formula & symmetry & system & theory & remark & result \\
\hline
cubic InAl$_{3}$P$_{4}$ & P$\bar{4}$3m, No. 215 & copper interstitial, chemically ordered alloy & DFT-HSE06 & a lower state may be missing; this method missed its lab check & most positive stable charge state 1 e; q$_{min}$ (lowest stable charge state) 0.00 e \\
unsupported 10-cation-layer slab model of the rutile (P42/mnm) TiO$_{2}$ (001) surface & - & 4 O per face swapped for 2 F each, both faces, 2×2 cell of area 84 Å² & r2SCAN+rVV10 & not checked against measurements & bond length averaged over surface fluorine atoms attached to 1 cation 1.76 angstrom; avg. Bader charge of surface F (1-fold cation-coordinated) -0.60 e; average metal–fluorine bond distance for surface F bonded to 2 cations 1.98 angstrom; mean Bader charge of 2-coordinate fluorine at the surface -0.73 e; average metal–oxygen bond distance for surface O bonded to 2 cations 1.81 angstrom; mean Bader charge of 2-coordinate oxygen at the surface -1.05 e \\
OH-terminated a-SiO$_{2}$, 4.1 OH/nm² & - & etch step (*O)3SiF + HF(g) → (*O)2SiF2 + *OH (HF breaking the Si-O back bond), four-coordinate silicon site, initial bond distances 1.58 Å to fluorine and 1.60, 1.61 and 1.63 Å to oxygen, 1.45 nm² cell & ωB97M-V//r2SCAN+rVV10 & r2SCAN+rVV10 missed its lab check on barriers; one patch of a glass that a learned potential made; one site of one small amorphous model; the reference surface relaxed to a lower form; the surface is metastable, as it has a lower form & barrier height measured from the adsorbed state 1.42 eV \\
GaN, layered hexagonal, buckling suppressed by constraint, cation-site dopants Ca (16.7%) and Zr (16.7%) & - & Ga$_{32}$Ca$_{8}$Zr$_{8}$N$_{48}$ SQS supercell, one configuration, coherent with wurtzite (0001) at +2% biaxial strain & DFT-r2SCAN & not checked against measurements & lattice constant a 3.430 angstrom; cell length c 4.880 angstrom \\
amorphous 3:2:1 indium-gallium-zinc oxide & - & O atom (neighbours In at 2.06 Å (which has 4 O), In at 2.21 Å (5 O), In at 2.21 Å (6 O), In at 2.37 Å (6 O); 2.76 Å from the defect) at an O vacancy (charge +2; the missing O was bonded to 4 In; nearest metals In at 2.2 Å, In at 2.4 Å, In at 2.5 Å, In at 2.5 Å and In at 3.0 Å), broadening of 1 eV, energy axis shifted so the ZnO peak matches experiment & r2SCAN with a full core hole & not checked against measurements; a learned potential made the glass & O K-edge σ$_{abs}$ at peak 1 of 3 0.97 Mb; maximum cross-section σ$_{max}$ of O K-edge absorption peak 2 of 3 0.86 Mb; O K-edge absorption cross section at the 3rd of 3 peaks 0.39 Mb \\
trigonal Pd$_{2}$Al$_{3}$ & P$\bar{3}$m1, No. 164 & free-standing 0.49 nm diameter [2-1-10] nanowire, wire stoichiometry Al$_{3}$Pd$_{2}$, 5 atoms in the 1D unit cell & DFT-r2SCAN & - & broken-bond fraction of the ideal bulk-truncated structure (bulk bonds ≤ 3.08 Å) 50 %; share of atoms with fewer nearest neighbours than in the bulk (ideal cut) 100 % \\
(0001) LaF$_{3}$ & - & reaction La* + 3 F* + 3 iPrOH(g) → La vacancy + La(OiPr)3(g) + 3 HF(g) at a top La atom (originally bonded to 9 F), surface unit cell of 1.33 nm² & RPBE//r2SCAN+rVV10 & r2SCAN+rVV10 missed its lab check on which materials etch & overall reaction energy, normalized per atom removed 5.18 eV \\
CH3 adsorbed on Al/Sc-terminated Al3Sc(111) precovered with 3.0 (Cp) per nm² & - & 2.03 nm² cell & rev-vdW-DF2 & the surface itself rearranges; may include a further rebuilding of the surface & shortest interfacial C–Al bond, adsorbate C to surface Al 2.12 angstrom; shortest interfacial C–Sc bond, adsorbate C to surface Sc 2.57 angstrom; shortest interfacial H–Sc bond, adsorbate H to surface Sc 2.20 angstrom; r$_{max}$(C–H), adsorbate-internal bonds 1.12 angstrom \\
RuCl4(ads) on RuAl(100) (Al-term., 6.5 CH3/nm² preadsorbed) & - & slab cell with a surface area of 1.07 nm² & rev-vdW-DF2 & the layer rearranges into a higher form than its reference, and a lower one may exist & shortest interfacial Ru–Al bond, adsorbate Ru to surface Al 2.51 angstrom; shortest interfacial Cl–Al bond, adsorbate Cl to surface Al 2.22 angstrom; r$_{max}$(Ru–Cl), adsorbate-internal bonds 2.40 angstrom \\
HZO & Pc, No. 7 & yttrium atom occupying a hafnium lattice site neighboring a nitrogen atom occupying an oxygen lattice site, polar orthorhombic phase, Hf and Zr in alternate (001) planes, charge +3, spin 1/2, on the O site with 2 Hf and 1 Zr at a mean 2.11 Å, about C1 symmetry, nucleus: O with 2 Zr at 2.13 to 2.25 Å and 2 Hf at 2.13 to 2.34 Å, 2.53 Å from the atom with the most spin & r2SCAN on HSE06 geometries & in a test radical the isotropic part was over 25% off the all-electron value & isotropic part of the ¹⁷O hyperfine tensor -4.81 MHz; anisotropic part b of the ¹⁷O hyperfine interaction (A∥ = a$_{iso}$ + 2b) -3.59 MHz \\
rutile SnO2 & P42/mnm & C on O's site, net spin 0 μB at charge +4 and 1 μB at charge +3, in a metastable form at charge +3 & DFT-r2SCAN & it has rearranged away from the named sites; one charge is never the lowest (negative U); the same atoms are lower as another defect; this method missed its lab check & (4+/3+) charge transition level above the VBM 1.38 eV; (4+/3+) charge transition level below the CBM 0.40 eV \\
the reaction CHC* → C2* + H* on Si/Ti-terminated C54-TiSi2(131) (axes a < b < c) & - & - & RPBE//rev-vdW-DF2 & - & activation energy (E$_{a}$) relative to the adsorbed reactant state 1.00 eV \\
alpha-gallium(III) nitride & - & interstitial nitrogen neighboring a scandium atom occupying a gallium lattice site, net spin moment: 2 μB for charge +1, 1 μB for charge 0 & HISS + one-dimensional multiphonon theory with HSE06 coupling & from an extrapolated curve; other routes probably dominate; depends on where the coupling is taken; such values missed their lab check badly, and real capture can be far faster & σ$_{n}$ (direct multiphonon, 300 K, q = +1) 3.6e-16 cm² \\
amorphous In-Zn oxide (In:Zn = 1:5) & - & O atom (of a hydroxyl; neighbours Zn at 2.03 Å (which has 4 O), In at 2.24 Å (6 O), In at 2.26 Å (5 O); H at 1.011 Å; 1.01 Å from the defect) at interstitial H (charge +1; as a hydroxyl; nearest metals Zn at 2.3 Å, Zn at 2.4 Å, In at 2.5 Å, In at 2.7 Å and Zn at 2.9 Å), 1 eV broadening, energy scale calibrated to ZnO's measured peak & LAK with a full core hole on r2SCAN geometries & such values missed their lab check; a learned potential made the glass & O K-edge absorption threshold (taken at a cross-section of 0.25 Mb) 533.09 eV; spectral centroid E$_{c}$ of the oxygen K-edge absorption in the range 528 to 548 eV 539.56 eV; X-ray absorption peak energy E$_{p}$ (O K edge, 1st of 2 peaks) 534.9 eV; E$_{peak}$ (O K-edge XAS, 2nd of 2 peaks) 539.6 eV \\
[TiO(C$_{5}$H$_{7}$O$_{2}$)$_{2}$(H$_{2}$O)] species in an aqueous medium & - & octahedral, singlet, ligand bound by 4 carbonyl O; ligand, in any protonation state: acetylacetonate & ωB97M-V/SMD//B3LYP-D4 with 12 explicit outer waters & - & combined IAO charge of all outer-sphere H2O molecules -0.20 e \\
amorphous 2:1:3 indium-gallium-zinc oxide & - & In atom (bonded to 5 O; 3.96 Å from the defect) at an O vacancy holding one H (charge +1; as H on metal; the missing O was bonded to 2 In, 1 Ga and 1 Zn; nearest metals Ga at 1.7 Å, In at 2.2 Å, In at 2.5 Å, Zn at 2.5 Å and Ga at 3.2 Å) & LAK on r2SCAN geometries & such values missed their lab check, which had only other elements; a learned potential made the glass & nuclear quadrupole interaction constant C_Q(¹¹⁵In) 281 MHz \\